Simulation summary

r²SCAN+rVV10 with HSE06 band edges gives orthorhombic BiSbSe₃ a p-type doping limit above the VBM of 0.20 eV and an n-type doping limit below the CBM of 0.09 eV. r²SCAN+rVV10 with HSE06 band edges predicts that ordered Mg₀.₂₅Cd₀.₇₅S (P-43m, no. 215) has a p-type doping limit above the VBM of 0.17 eV and an n-type doping limit below the CBM of -0.59 eV. r²SCAN with HSE06 band edges gives low-temperature monoclinic BaBiO₃ (P2₁/c, no. 14) a p-type doping limit above the VBM of 0.14 eV and an n-type doping limit below the CBM of -0.38 eV. r²SCAN with HSE06 band edges predicts that CaY₂O₄ (Cmcm, no. 63) has a p-type doping limit above the VBM of 1.87 eV and an n-type doping limit below the CBM of -0.18 eV. r²SCAN with HSE06 band edges gives CuZn2AlS4 (I-42m) a p-type doping limit above the VBM of 0.44 eV and an n-type doping limit below the CBM of 1.15 eV. r²SCAN with HSE06 band edges gives inverse spinel MgGa₂O₄ (Imma, no. 74) a p-type doping limit above the VBM of 2.13 eV and an n-type doping limit below the CBM of 0.15 eV. r²SCAN with HSE06 band edges predicts that NdBi2O4Br (P4/mmm) has a p-type doping limit above the VBM of 0.80 eV and an n-type doping limit below the CBM of -0.44 eV. r²SCAN+rVV10 with HSE06 band edges predicts that ZnBeTe2 (Pmn21) has a p-type doping limit above the VBM of -0.85 eV and an n-type doping limit below the CBM of 0.87 eV. r²SCAN+rVV10 with HSE06 band edges predicts that Sr₄As₂O (I4/mmm, no. 139) has a p-type doping limit above the VBM of -0.25 eV and an n-type doping limit below the CBM of -0.52 eV. r²SCAN with HSE06 band edges predicts that Cu₂MgSiS₄ (I-42m, no. 121) has a p-type doping limit above the VBM of 0.21 eV and an n-type doping limit below the CBM of 1.78 eV. r²SCAN with HSE06 band edges gives CuNb₃O₈ (P2₁/c, no. 14) (remark: only lower bounds) a p-type doping limit above the VBM of 0.02 eV and an n-type doping limit below the CBM of 1.19 eV. r²SCAN+rVV10 with HSE06 band edges gives Ga₄SnSb₂Se (I-42m, no. 121) a p-type doping limit above the VBM of 0.17 eV and an n-type doping limit below the CBM of 0.42 eV. r²SCAN+rVV10 with HSE06 band edges predicts that La2CuGaSe5 (Cmc21) has a p-type doping limit above the VBM of 0.49 eV and an n-type doping limit below the CBM of 0.34 eV. r²SCAN with HSE06 band edges predicts that cotunnite HfO₂ has a p-type doping limit above the VBM of 1.22 eV and an n-type doping limit below the CBM of -0.32 eV. r²SCAN with HSE06 band edges predicts that Bi2Ti4O11 (C2/c) has a p-type doping limit above the VBM of 1.33 eV and an n-type doping limit below the CBM of 0.56 eV. r²SCAN with HSE06 band edges predicts that CdGeN₂ (Pna2₁, no. 33) has a p-type doping limit above the VBM of 1.41 eV and an n-type doping limit below the CBM of -1.16 eV. r²SCAN+rVV10 with HSE06 band edges predicts that Ga₂TeS₂ (I4₁md, no. 109) has a p-type doping limit above the VBM of 0.10 eV and an n-type doping limit below the CBM of 0.40 eV. r²SCAN+rVV10 with HSE06 band edges gives Ag₂CdSnS₄ (I-42m, no. 121) a p-type doping limit above the VBM of 0.37 eV and an n-type doping limit below the CBM of 0.18 eV. r²SCAN with HSE06 band edges gives Sc2S3 (P-1) a p-type doping limit above the VBM of 0.69 eV and an n-type doping limit below the CBM of -0.19 eV. r²SCAN with HSE06 band edges predicts that Ca₄Ta₂O₉ (P2₁/c, no. 14) has a p-type doping limit above the VBM of 2.08 eV and an n-type doping limit below the CBM of 0.44 eV. r²SCAN with HSE06 band edges predicts that Na₂Mg₂NiH₆ (Pnma, no. 62) (remark: only lower bounds) has a p-type doping limit above the VBM of 0.37 eV. r²SCAN+rVV10 with HSE06 band edges gives δ-GaSe (P63mc) a p-type doping limit above the VBM of -1.09 eV and an n-type doping limit below the CBM of 0.65 eV. r²SCAN with HSE06 band edges predicts that BaCa(CO₃)₂ (P2₁/m, no. 11) (remark: only lower bounds) has a p-type doping limit above the VBM of 0.45 eV and an n-type doping limit below the CBM of 2.19 eV. r²SCAN with HSE06 band edges gives Ba₈Al₁₀O₅(BO₃)₁₂ (P-1, no. 2) (remark: only lower bounds) a p-type doping limit above the VBM of 1.05 eV and an n-type doping limit below the CBM of 0.77 eV. r²SCAN with HSE06 band edges gives half-Heusler NbRuSb (F-43m, no. 216) a p-type doping limit above the VBM of -0.03 eV and an n-type doping limit below the CBM of -0.40 eV. r²SCAN with HSE06 band edges gives Li2B6O9F2 (Cc) (remark: only lower bounds) a p-type doping limit above the VBM of 2.77 eV and an n-type doping limit below the CBM of 2.22 eV. r²SCAN with HSE06 band edges predicts that Cu₂GeSe₃ (Cc, no. 9) has a p-type doping limit above the VBM of -0.67 eV and an n-type doping limit below the CBM of -0.07 eV. r²SCAN with HSE06 band edges gives Ca2BiGaO6 (P21/c) a p-type doping limit above the VBM of 1.66 eV and an n-type doping limit below the CBM of 0.06 eV. r²SCAN with HSE06 band edges predicts that Lu₂Ge₂O₇ (P-1, no. 2) has a p-type doping limit above the VBM of 1.53 eV and an n-type doping limit below the CBM of 1.69 eV. r²SCAN+rVV10 with HSE06 band edges gives SbPS4 (P-1) a p-type doping limit above the VBM of 0.47 eV and an n-type doping limit below the CBM of 0.58 eV. r²SCAN with HSE06 band edges predicts that Sr6CaZr(BO3)6 (R-3) has a p-type doping limit above the VBM of 1.81 eV and an n-type doping limit below the CBM of 1.64 eV. r²SCAN with HSE06 band edges predicts that ordered Hf₀.₈₇₅Zr₀.₁₂₅O₂ (P-1, no. 2) (remark: only lower bounds) has a p-type doping limit above the VBM of 0.92 eV and an n-type doping limit below the CBM of 0.00 eV.